DFT results

1. Co8Ti (space group I4/mmm), neutral Ti(Co) (next to 10 Co and 2 Ti), 27-site supercell, μ_Ti at the Ti-rich limit: PBEsol ΔE_f -0.7 eV
2. Ag3MnP2O8 (space group P-1), neutral O vacancy (site 1 of 4), 42-atom cell, from the pure elements: PBEsol ΔE_f 4.0 eV
3. PtVHf2N (space group P4/mmm), neutral Hf(V), 30-atom cell, μ_i = μ_i(pure element): PBEsol ΔE_f 0.4 eV
4. ordered Ge0.5Si3.5C (space group R3m), neutral V(Si) (site 2 of 7), 30-atom cell, μ_i = μ_i(pure element): PBEsol ΔE_f 1.0 eV
5. GaAl4B3N8 (space group Cm), neutral N vacancy (site 3 of 8), 32-atom cell, from the pure elements: PBEsol ΔE_f 4.6 eV
6. ordered GaP0.875As0.125 (space group P1), neutral V(Ga) (site 2 of 8), 32-atom cell, μ_i = μ_i(pure element): SevenNet-l3i5+D3(BJ) (machine-learned potential) ΔE_f 3.1 eV
7. Sn4MgTe5 (space group C2/m), neutral V(Te) (site 1 of 3), 30-atom cell, μ_i = μ_i(pure element): vdW-DF (remark: doubtful: it includes the strain energy of another functional's geometry) ΔE_f 1.9 eV
8. Ga2Pt9Fe (space group P4/mmm), neutral V(Pt) (site 3 of 4), 48-atom cell, μ_i = μ_i(pure element): r2SCAN+rVV10 (remark: not the ground state; doubtful: it includes the strain energy of another functional's geometry) ΔE_f 1.4 eV
9. SnPtMg (space group F-43m), neutral V(Sn), 24-atom cell, μ_i = μ_i(pure element): r2SCAN (remark: doubtful) ΔE_f 2.7 eV
10. Al4CuNi2Co (space group P4mm), neutral Ni(Al) (next to 6 Al, 4 Cu and 4 Ni), 32-atom cell, μ_i = μ_i(pure element): PBEsol ΔE_f 0.6 eV
11. NiPd9Ta2 (space group P4/mmm), neutral Ni(Ta), 48-atom cell, μ_i = μ_i(pure element): SevenNet-l3i5 (machine-learned potential) ΔE_f 1.5 eV
12. TaZr2TiSe8 (space group C2/m), neutral V(Se) (site 4 of 4), 24-atom cell, μ_i = μ_i(pure element): r2SCAN (remark: doubtful: it includes the strain energy of another functional's geometry) ΔE_f 3.5 eV
13. ZnCuPtY3Mg3 (space group P3), neutral Mg(i), 27-atom cell, μ_i = μ_i(pure element): SevenNet-0 (machine-learned potential) ΔE_f 1.8 eV
14. CdZn4Te5 (space group I-4), neutral Te vacancy (next to 1 Cd and 3 Zn), 30-atom cell, from the pure elements: PBEsol ΔE_f 2.8 eV
15. Cs2RbInI4 (space group P2/m), neutral Rb-on-Cs antisite (site 2 of 2), 32-atom cell, from the pure elements: HSE06 (remark: doubtful: it includes the strain energy of another functional's geometry) ΔE_f 0.1 eV
16. In5Te2SeS2 (space group C2/m), neutral S(i), 30-atom cell, μ_i = μ_i(pure element): optB88-vdW (remark: doubtful: it includes the strain energy of another functional's geometry) ΔE_f 1.0 eV
17. IrRh4Al5 (space group P4/mmm), neutral Rh vacancy (site 1 of 2), 40-atom cell, from the pure elements: r2SCAN ΔE_f 2.3 eV
18. ordered GeS0.5Te0.5 (space group Cc), neutral O(i), 32-atom cell, μ_i = μ_i(pure element): PBEsol ΔE_f -1.0 eV
19. PoS (space group P1), neutral O(i), 24-site supercell, μ_S at the S-rich limit: r2SCAN (remark: doubtful: it includes the strain energy of another functional's geometry) ΔE_f -0.7 eV
20. hafnon (HfSiO4), neutral Si(Hf), 36-atom cell, μ_i = μ_i(pure element): BLYP (remark: doubtful: it includes the strain energy of another functional's geometry) ΔE_f 7.3 eV
21. AlGa2N3 (space group Pm), neutral V(N) (site 4 of 6), 48-atom cell, μ_i = μ_i(pure element): HSE06 ΔE_f 5.5 eV
22. CoW3B3 (space group Cmcm), neutral V(B) (9-fold site), 42-atom cell, μ_i = μ_i(pure element): HSE06 (remark: doubtful: it includes the strain energy of another functional's geometry) ΔE_f 1.7 eV
23. MoPAs (space group C2/m), neutral Mo(As), 36-atom cell, μ_i = μ_i(pure element): r2SCAN ΔE_f 2.3 eV
24. ordered Ta1.75Nb0.25N (space group P3m1), neutral V(Ta) (site 6 of 7), 48-atom cell, μ_i = μ_i(pure element): BEEF-vdW (remark: doubtful: it includes the strain energy of another functional's geometry) ΔE_f 2.2 eV
25. NiCo7Fe8 (space group I4/mmm), neutral V(Co) (site 4 of 4), 32-atom cell, μ_i = μ_i(pure element): HSE06 (remark: doubtful: it includes the strain energy of another functional's geometry) ΔE_f 2.2 eV
26. Sn4Ag2Ni3Pd3 (space group P2/m), neutral V(Pd) (14-fold site), 24-atom cell, μ_i = μ_i(pure element): r2SCAN+SOC (remark: doubtful: it includes the strain energy of another functional's geometry) ΔE_f 0.8 eV
27. AuPt5Ca6 (space group Immm), neutral V(Ca) (next to 2 Au, 6 Ca and 6 Pt), 24-atom cell, μ_i = μ_i(pure element): PBEsol ΔE_f 2.5 eV
28. Hf2InCuO6 (space group R3), neutral V(In), 40-atom cell, μ_i = μ_i(pure element): r2SCAN+D3(BJ) (remark: doubtful) ΔE_f 3.2 eV
29. Y8Sb3PTe4 (space group R-3m), neutral V(Y) (next to 1 P, 2 Sb and 3 Te), 32-atom cell, μ_i = μ_i(pure element): SOGGA (remark: doubtful: it includes the strain energy of another functional's geometry) ΔE_f 2.6 eV
30. Al2Ta3ZrC2 (space group P3m1), neutral Al(i), 32-atom cell, μ_i = μ_i(pure element): r2SCAN ΔE_f 1.2 eV
31. Ti2ZnMnO6 (space group R3), neutral V(O) (site 2 of 2), 40-atom cell, μ_i = μ_i(pure element): r2SCAN ΔE_f 5.8 eV
32. WTaC (space group P-3m1), neutral V(Ta) (site 1 of 2), 48-atom cell, μ_i = μ_i(pure element): PET-MAD-S 1.6 (machine-learned potential) ΔE_f 4.1 eV